DFT results

| Crystal | Space group | Case | Method | EA [eV] | experiment |
|---|---|---|---|---|---|
| InGaAl3As5 | R3m | (11-20) surface, 4.1 Å film | DFT-PBE | 3.62 | - |
| ZnHgSTe(11-20) slab | P3m1, No. 156 | film thickness 6.5 Å | DFT (r2SCAN) | 4.07 | - |
| MgHg4Te5 | I-4m2 | (100) surface, 4.6 Å film | DFT-PBE | 3.45 | - |
| anatase (titanium(IV) oxide) | - | (110) surface, film thickness 5.3 Å | DFT-PBE | 4.35 | TiO2 (anatase, I41/amd): electron affinity = 4.1 eV (conduction band minimum relative to vacuum) |